Na₃HClF in C2/m / SevenNet-l3i5 (machine-learned potential) (remark: doubtful: the cell and its end members may not have kept one structure) / energy of mixing from Na3HF2 and Na3HCl2 in the P-3m1 structure 51.32 meV/atom